{"compound": "As1 Ba6 In4 P7", "space_group": "P1", "method": "LDA", "remark": "doubtful: it includes the strain energy of another functional's geometry", "ΔE_mix vs. C2/c Ba₃In₂P₄ and C2/c Ba₃In₂As₄ [meV per atom]": -3.135}
{"compound": "As3 Ba3 In2 P1", "space_group": "C2", "method": "LDA", "remark": "doubtful: it includes the strain energy of another functional's geometry", "ΔE_mix vs. C2/c Ba₃In₂P₄ and C2/c Ba₃In₂As₄ [meV per atom]": -6.779}